At the r²SCAN+rVV10 level, Sb3AsN12 (R3m) shows a theoretical density of 3.987 g/cm³, an average nearest-neighbour interatomic distance of 1.762 Å, a lattice constant a of 6.226 Å, a lattice parameter c of 22.64 Å and a N-site bond length averaged over the 3 nearest neighbours of 1.872 Å.

At the GFN1-xTB (tight binding) level, InAl2As3 (Imm2) (+2% uniaxial strain along [001]) shows a cell volume per atom of 22.9 A^3/atom.